Q: What does harmonic transition-state theory on r²SCAN+rVV10//rev-vdW-DF2 give for the reaction Ni(CH2CHCH2)(Cp)* + H* → Ni(CH2CHCH2)* + CpH* on Al-terminated NiAl(100) (remark: the same calculation in rev-vdW-DF2 missed its lab check on barriers; only an estimate, as no saddle converged)?
A: The log10 k_fwd (s⁻¹ per site, unit coverages) at 200 °C is 2.4, the log10 k_fwd (s⁻¹ per site, unit coverages) at 300 °C is 4.3, the log10 k_fwd (s⁻¹ per site, unit coverages) at 400 °C is 5.6 and the log10(k_rev/s⁻¹) at 300 °C, per site at unit coverages is -2.8.